Simulation summary

crystal, system, functional, In Hirshfeld charge [e], least positive partial charge on a single methyl ligand from Hirshfeld population analysis [e], most positive Hirshfeld ligand charge q(CH3) [e], net Hirshfeld charge on coordinated NH₃ [e], Hirshfeld spin population ρ_spin(In), min. Hirshfeld spin on one Me ligand
gaseous InMe3(NH3)⁺, "doublet, cation of: amminetrimethylindium", ωB97X-D3(BJ), 0.66, -0.08, 0.19, 0.30, 0.12, 0.04